First-principles data

1. SnSrBaO₄ in Cmcm, #63: r²SCAN oxygen 2p occupation number per atom 5.2, normalized first moment of the occupied O 2p projected density of states about the VBM -1.42 eV
2. Pd3CuZn in Cmcm: r²SCAN formation energy per atom -0.34 eV per atom
3. C₄H₉N₇ in P2₁/m, #11: r²SCAN+rVV10 electron effective mass m_n* (density of states) 5.4 m_0, N_c at 300 K 3.2e+20 cm^-3, energy separation to the next conduction band 0.00 eV, hole effective mass m_h* 10 m_0, m_dh* 11 m_0, effective density of states at the valence band edge at 300 K 9.6e+20 cm^-3
4. C12H6Br4 in C2/c: r²SCAN+rVV10 shortest C–H bond length 1.08 Å, minimum C–C interatomic distance 1.38 Å, shortest C–Br bond length 1.90 Å
5. Ir₂MoTa in P4/mmm, #123, Mössbauer hyperfine parameters of 193Ir: r²SCAN isomer shift at Ir nuclei with respect to a metallic Ir absorber 0.95 mm/s
6. CuCrTiSe4 in Imma: r²SCAN selenium 4p occupation number per atom 4.7, centroid of the occupied Se 4p PDOS (E_F = 0) -3.48 eV
7. SnNpHgCl₆ in P312, #149: r²SCAN+rVV10 formation energy per atom -1.52 eV per atom
8. CaSrLi₂Cl₆ in R3, #146: r²SCAN+rVV10 shortest Li–Cl bond length 2.47 Å, shortest Ca–Cl bond length 2.73 Å, shortest Sr–Cl bond length 2.85 Å